Formula	Space group	System	Theory	Remark	Result
monoclinic HfO2	P21/c	B on Hf's site, net spin 2 μB at charge +1 and 1 μB at charge 0	DD-r2SCAN	it has rearranged away from the named sites; the same atoms are lower as another defect; the host itself traps this carrier about as well	transition level above valence band (+1/0) 0.95 eV; transition level below conduction band (+1/0) 5.63 eV
titanium disilicide	Cmcm, orthorhombic	missing Si atom (V_Si)	PBEsol	the same calculation in r2SCAN missed its lab check on diffusion in compounds	migration barrier (along a) 0.68 eV; activation energy of diffusion, formation plus migration (along a, stoichiometric crystal at 300 °C) 1.73 eV; migration barrier counted from the lowest metastable state on its path (along a) 0.51 eV; migration barrier (along b) 1.70 eV; activation energy of diffusion, formation plus migration (along b, stoichiometric crystal at 300 °C) 2.74 eV; migration barrier (along c) 0.28 eV
wurtzite AlN with Yb on 33.3% of the cation sites	-	stress-free, one quasi-random Al32Yb16N48 cell, lowest unconstrained path found for polarization reversal in 48 formula units	HSE06 on r2SCAN+rVV10 geometries	4f levels left out	calculated band gap (at the transition state) 3.92 eV
wurtzite gallium(III) nitride	-	vacancy-Ge pair (V_Ga–Ge_Ga), charge 0, spin 1, about C1 symmetry, nucleus: Ga with 4 N at 1.92 to 1.97 Å, 4.76 Å from the atom with the most spin	DD-PBE0 on HSE06 geometries	the isotropic part lacks core polarization	isotropic ⁶⁹Ga hyperfine coupling a -49.0 MHz; axial ⁶⁹Ga hyperfine coupling b (A∥ = a + 2b) 0.47 MHz
the aqueous equilibrium [GeF3]⁻ + F⁻ ⇌ [GeF4]²⁻	-	-	r2SCAN-D4/SMD//B3LYP-D4 with no outer waters	the same calculation in ωB97M-V/SMD missed its lab check; the method's mean absolute error on like measurements is 8.8 log units	log10 of the binding constant at 25 °C -1.8
4H-SiC	P63mc	W on Si's site, 4H polytype, charge +1, spin 1/2, on the quasi-cubic site of Si, about Cs symmetry, nucleus: W with 4 C at 1.98 to 2.01 Å, part of the defect and with the most spin	DD-PBE0 on HSE06 geometries	-	net spin on the atom (in its Voronoi cell) 0.680 electrons
nickel monosilicide	Pnma, orthorhombic	Pt–Pt solute pair (both atoms on Ni lattice sites), MnP-type, supercell with 96 lattice sites, 3.88 Å apart after relaxation, sites 3.85 Å apart in the perfect lattice, 2 host neighbours in common	r2SCAN	not checked against measurements	binding energy (positive if they attract) -0.017 eV
gas-phase reaction GaMe2(OiPr) + NH3 → GaMe2(NH2) + iPrOH	-	-	r2SCAN-D4//PBE0-D3(BJ)	not checked against measurements	reaction enthalpy at 298 K 25.4 kJ/mol